First-principles data

1. orthorhombic BaPtCd2 (space group Cmcm, no. 63), r2SCAN structure, axes a < c < b: DFT-PBEsol ρλ along the a axis at constant λ 15.7 ×10⁻¹⁶ Ω m², (ρ₀λ)_b, constant mean free path 30.6 ×10⁻¹⁶ Ω m², product of bulk resistivity and electron mean free path for current along c, with constant mean free path 17.4 ×10⁻¹⁶ Ω m², ρ×λ figure of merit (constant mean free path, from the isotropic average of the conductivity tensor) 19.5 ×10⁻¹⁶ Ω m²
2. YNi2P2 (space group I4/mmm), r2SCAN structure: r²SCAN + SOC ρλ along the a axis at constant λ 17.5 ×10⁻¹⁶ Ω m², product of bulk resistivity and electron mean free path for current along c, with constant mean free path 12.9 ×10⁻¹⁶ Ω m², ρ×λ figure of merit (constant mean free path, from the isotropic average of the conductivity tensor) 15.7 ×10⁻¹⁶ Ω m²
3. hexagonal LaHg3 (space group P6_3/mmc, no. 194), r2SCAN structure: DFT-PBEsol ρλ along the a axis at constant λ 15.1 ×10⁻¹⁶ Ω m², product of bulk resistivity and electron mean free path for current along c, with constant mean free path 15.6 ×10⁻¹⁶ Ω m², ρ×λ figure of merit (constant mean free path, from the isotropic average of the conductivity tensor) 15.2 ×10⁻¹⁶ Ω m²
4. Heusler Pd2ScAl (space group Fm-3m): RPBE (remark: not checked against measurements; the lattice has imaginary phonons at 295 K in one or more functionals) ρλ at constant λ 9.83 ×10⁻¹⁶ Ω m²
5. cubic Cu3AsS4 (space group P-43m, no. 215), r2SCAN structure: DFT (r2SCAN) ρλ at constant λ 41.2 ×10⁻¹⁶ Ω m²
6. TiRe (space group Pm-3m), r2SCAN structure: r²SCAN + SOC ρλ at constant λ 6.65 ×10⁻¹⁶ Ω m²
7. Zr2TlC MAX phase, r2SCAN structure: DFT (r2SCAN) ρλ along the a axis at constant λ 16.0 ×10⁻¹⁶ Ω m², product of bulk resistivity and electron mean free path for current along c, with constant mean free path 77.1 ×10⁻¹⁶ Ω m², ρ×λ figure of merit (constant mean free path, from the isotropic average of the conductivity tensor) 21.7 ×10⁻¹⁶ Ω m²
8. cubic YRuGa3 (space group Pm-3m, no. 221), r2SCAN structure: DFT-PBEsol ρλ at constant λ 20.7 ×10⁻¹⁶ Ω m²